Simulation summary

| formula | symmetry | case | observed | theory | remark | result |
|---|---|---|---|---|---|---|
| WC-type tantalum nitride | - | (11-20) face, 5.9 Å film | - | r2SCAN | - | electronic DOS in a window of about ±0.2 eV centered on the Fermi energy 0.544 states/eV per atom |
| Al2NP | No. 160 | (11-20) face, 6.9 Å film | - | TPSS | doubtful: it includes the strain energy of another functional's geometry | surface formation energy 0.47 J/m^2 |
| ordered BaZr0.5Ti0.5O3 | No. 225 | - | - | r2SCAN | doubtful: two programs disagree under PBEsol | static dielectric constant 126.0 |
| FeNi3 | No. 59 | (100) face, 8.0 Å film | - | PBE | - | vacuum work function 4.74 eV |
| wurtzite magnesium telluride | No. 186 | (11-20) face, 11.5 Å film | - | r2SCAN | - | nearest-neighbor distance averaged over all atoms 2.751 Å; extent of the slab's atomic coordinates along the surface normal 9.475 Å; minimum atomic pair distance r_min 2.710 Å |
| tantalum pentoxide (Ta2O5) | No. 65 | - | Ta2O5 (phase not stated): band gap = 4.0 eV | PBE | - | calculated E_g 2.15 eV |
| Cl3Cs2F3Tl2 | No. 160 | V_Tl^{0} center (site 2 of 2), 30-atom cell | - | PBE | doubtful: the moment doesn't fit the electron count, so bands are partly filled on this k-mesh | net spin magnetic moment per cell 0.778 Bohr magnetons; highest spin moment of any atom 0.163 Bohr magnetons |
| ZrPtSSe3 | P3m1 | neutral Zr vacancy, 24-atom cell | - | LDA | - | electronic DOS in a window of about ±0.4 eV centered on the Fermi energy 0.435 states/eV per atom |
| ordered Si0.5Ge0.5 | No. 8 | Sb_Ge center (next to 1 Ge and 3 Si), under -1% of biaxial strain in the (10-10) plane ({211} on the underlying cubic axes), 1 in 27 | - | PBE | doubtful: it includes the strain energy of another functional's geometry | ΔE_sub 1.01 eV |
| CsLi2Cl3 | Cmcm | (110) surface, 21.9 Å film | - | MS2 | - | ionization energy 7.19 eV |
| TaNbO5 | Pm | Ru substituting for Ta, under +2.4% of biaxial strain in the (001) plane (on the ordered crystal's own axes), 1 in 4 | - | PBE | doubtful | net spin magnetic moment per cell 0.111 Bohr magnetons; highest spin moment of any atom 0.061 Bohr magnetons |
| NiCuAl3 | P3m1 | Cd substituting for Al (next to 6 Al, 2 Cu and 3 Ni), 1 in 18 | - | PET-OMAD-S (machine-learned potential) | - | ΔE_sub 0.77 eV |